Computed values

Compound; Symmetry; Case; Theory; Remark; Result
YBiO3; C2/m; holes; HSE06 + spin-orbit coupling; -; "peak τ-scaled power factor σS²/τ at 300 K 10 ×10¹⁰ W/(m K² s); peak τ-scaled power factor σS²/τ at 600 K 19 ×10¹⁰ W/(m K² s); peak τ-scaled power factor σS²/τ at 900 K 26 ×10¹⁰ W/(m K² s)"
zincospiroffite (Zn₂Te₃O₈); -; CB electrons; r2SCAN + spin-orbit coupling; -; "peak τ-scaled power factor σS²/τ at 300 K 19 ×10¹⁰ W/(m K² s); peak τ-scaled power factor σS²/τ at 600 K 25 ×10¹⁰ W/(m K² s); peak τ-scaled power factor σS²/τ at 900 K 28 ×10¹⁰ W/(m K² s)"
alpha-TiNBr; Pmmn, orthorhombic; holes; HSE06 + spin-orbit coupling; -; "peak τ-scaled power factor σS²/τ at 300 K 6.9 ×10¹⁰ W/(m K² s); peak τ-scaled power factor σS²/τ at 600 K 15 ×10¹⁰ W/(m K² s); peak τ-scaled power factor σS²/τ at 900 K 27 ×10¹⁰ W/(m K² s)"
HoKS₂; R3̄m, rhombohedral; holes; hybrid DFT (HSE06); -; "peak τ-scaled power factor σS²/τ at 300 K 11 ×10¹⁰ W/(m K² s); peak τ-scaled power factor σS²/τ at 600 K 26 ×10¹⁰ W/(m K² s); peak τ-scaled power factor σS²/τ at 900 K 43 ×10¹⁰ W/(m K² s)"
Pt₃ZnO₆; Cmmm, orthorhombic; CB electrons; r2SCAN + spin-orbit coupling; The undoped crystal's own electrons and holes change the coefficient by 10 μV/K or more up to 10²⁰ per cm³ at 600 K and up to 10²⁰ at 900 K, and the second set's often at heavier doping and lower temperature too. Those values, of which some even have their sign reversed, hang on the gap, and on giving electrons and holes the same relaxation time. r2SCAN usually makes a gap too narrow. HSE06 gives these bands a gap of 1.12 eV; "peak τ-scaled power factor σS²/τ at 300 K 22 ×10¹⁰ W/(m K² s); peak τ-scaled power factor σS²/τ at 600 K 38 ×10¹⁰ W/(m K² s); peak τ-scaled power factor σS²/τ at 900 K 47 ×10¹⁰ W/(m K² s)"
ZnMgTe₂; P3m1, trigonal; CB electrons; r2SCAN + spin-orbit coupling; -; "peak τ-scaled power factor σS²/τ at 300 K 1.6 ×10¹⁰ W/(m K² s); peak τ-scaled power factor σS²/τ at 600 K 6.2 ×10¹⁰ W/(m K² s); peak τ-scaled power factor σS²/τ at 900 K 21 ×10¹⁰ W/(m K² s)"
Sr3Ca3As4P2; P-62m; electrons; r2SCAN + spin-orbit coupling; The undoped crystal's own electrons and holes change the coefficient by 10 μV/K or more up to 10¹⁸ per cm³ at 600 K and up to 10¹⁹ at 900 K, and the second set's often at heavier doping and lower temperature too. Those values hang on the gap, and on giving electrons and holes the same relaxation time. r2SCAN usually makes a gap too narrow. HSE06 gives these bands a gap of 0.65 eV; "maximum power factor divided by relaxation time at 300 K with a Seebeck coefficient magnitude of at least 100 μV/K 9.7 ×10¹⁰ W/(m K² s); maximum power factor divided by relaxation time at 600 K with a Seebeck coefficient magnitude of at least 100 μV/K 46 ×10¹⁰ W/(m K² s)"
SnRhCuS₄; Imma, orthorhombic; holes; r2SCAN + spin-orbit coupling; The undoped crystal's own electrons and holes change the coefficient by 10 μV/K or more up to 10¹⁸ per cm³ at 600 K and up to 10¹⁹ at 900 K, and the second set's often at heavier doping and lower temperature too. Those values, of which some even have their sign reversed, hang on the gap, and on giving electrons and holes the same relaxation time. r2SCAN usually makes a gap too narrow. HSE06 gives these bands a gap of 1.55 eV; "peak τ-scaled power factor σS²/τ at 300 K 11 ×10¹⁰ W/(m K² s); peak τ-scaled power factor σS²/τ at 600 K 31 ×10¹⁰ W/(m K² s); peak τ-scaled power factor σS²/τ at 900 K 43 ×10¹⁰ W/(m K² s)"
Li2La2Ti3O10; I4/mmm; electrons; HSE06 + spin-orbit coupling; -; "peak τ-scaled power factor σS²/τ at 300 K 4.5 ×10¹⁰ W/(m K² s); peak τ-scaled power factor σS²/τ at 600 K 10 ×10¹⁰ W/(m K² s); peak τ-scaled power factor σS²/τ at 900 K 17 ×10¹⁰ W/(m K² s)"
SrLiSb; Pnma, orthorhombic; CB electrons; r2SCAN + spin-orbit coupling; The undoped crystal's own electrons and holes change the coefficient by 10 μV/K or more up to 10¹⁸ per cm³ at 900 K, and the second set's often at heavier doping and lower temperature too. Those values hang on the gap, and on giving electrons and holes the same relaxation time. r2SCAN usually makes a gap too narrow. HSE06 gives these bands a gap of 1.01 eV; maximum power factor divided by relaxation time at 300 K with a Seebeck coefficient magnitude of at least 100 μV/K 8.7 ×10¹⁰ W/(m K² s)
CaGeO3; C2/c; holes; HSE06 + spin-orbit coupling; -; "peak τ-scaled power factor σS²/τ at 300 K 11 ×10¹⁰ W/(m K² s); peak τ-scaled power factor σS²/τ at 600 K 17 ×10¹⁰ W/(m K² s); peak τ-scaled power factor σS²/τ at 900 K 18 ×10¹⁰ W/(m K² s)"
alphaII-VO₅P; -; CB electrons; r2SCAN + spin-orbit coupling; -; "peak τ-scaled power factor σS²/τ at 300 K 13 ×10¹⁰ W/(m K² s); peak τ-scaled power factor σS²/τ at 600 K 20 ×10¹⁰ W/(m K² s); peak τ-scaled power factor σS²/τ at 900 K 19 ×10¹⁰ W/(m K² s)"
SnHfO₃; R3̄, rhombohedral; holes; r2SCAN + spin-orbit coupling; -; "peak τ-scaled power factor σS²/τ at 300 K 3.1 ×10¹⁰ W/(m K² s); peak τ-scaled power factor σS²/τ at 600 K 8.4 ×10¹⁰ W/(m K² s); peak τ-scaled power factor σS²/τ at 900 K 15 ×10¹⁰ W/(m K² s)"
DySBr; Pmmn, orthorhombic; CB electrons; r2SCAN + spin-orbit coupling; -; maximum power factor divided by relaxation time at 300 K with a Seebeck coefficient magnitude of at least 100 μV/K 21 ×10¹⁰ W/(m K² s)
IrAgS₂; P2₁/m, monoclinic; CB electrons; HSE06 + spin-orbit coupling; -; "peak τ-scaled power factor σS²/τ at 300 K 16 ×10¹⁰ W/(m K² s); peak τ-scaled power factor σS²/τ at 600 K 43 ×10¹⁰ W/(m K² s); peak τ-scaled power factor σS²/τ at 900 K 76 ×10¹⁰ W/(m K² s)"
CuBiP₂Se₆; R3̄, rhombohedral; CB electrons; HSE06 + spin-orbit coupling; -; "peak τ-scaled power factor σS²/τ at 300 K 9.3 ×10¹⁰ W/(m K² s); peak τ-scaled power factor σS²/τ at 600 K 17 ×10¹⁰ W/(m K² s); peak τ-scaled power factor σS²/τ at 900 K 19 ×10¹⁰ W/(m K² s)"